Computed values

formula, space group, case, functional, remark, calculated gap between the highest occupied and lowest unoccupied levels [eV]
tetragonal BaCa3Pd, "I4mm, No. 107", "neutral Ca vacancy defect (v_Ca) (5-fold site), calculated in a cell of 25 atoms", r2SCAN+D3(BJ)-ATM, -, 0.000
monoclinic ordered Sn0.0625Si0.9375, "Cm, No. 8", -, r²SCAN, -, 0.000
tetragonal ordered InAs0.75Sb0.25, "P-4m2, No. 115", -, LDA, -, 0.000
hexagonal WSi2, P6222, "Cd substituting for Si, 1 in 18", HSE06, -, 0.000
orthorhombic HfPtSi, "Pnma, No. 62", "As at the Si position (As_Si), 1 of 8 replaced", HSE06, -, 0.000
trigonal InAl2As3, "P3m1, No. 156", "neutral Al vacancy defect (v_Al) (site 4 of 4), calculated in a cell of 36 atoms", PBEsol, "doubtful: the moment doesn't fit the electron count, so bands are partly filled on this k-mesh", 0.000
delafossite AgInO2, R-3m, "Re substituting for Ag, 1 in 7", SOGGA11, "doubtful: a missing or small moment may come from starting with too little spin, or none", 0.098
trigonal SnBi4S7, "P-3m1, No. 164", "As at the S position (As_S) (site 2 of 4), 1 of 21 replaced", r²SCAN, -, 0.094
wurtsalt ZnZrN2, P3m1, "Ge substituting for N (6-fold site), 1 in 18", r²SCAN, -, 0.456
tetragonal PbCdZn2Se4, "I-4, No. 82", "In at the Pb position (In_Pb), 1 of 4 replaced", LDA, -, 0.000
BaGeOsO6, P312, "neutral Cu interstitial, 27-atom cell", r²SCAN, -, 0.045
monoclinic In2AlAs3, "P2_1, No. 4", "Pb at the Al position (Pb_Al), 1 of 4 replaced", HSE06, -, 0.000